Rb₃Ho₂BiS₆ (C2/m)
functional: r2SCAN+rVV10 shifted to the HSE06 gap
n_∞: 2.31
optical permittivity ε_opt: 5.33
refractive index at a wavelength of 589 nm: 2.44
Δn(λ → ∞): 0.137
birefringence Δn at 589 nm: 0.173
reciprocal dispersive power: 14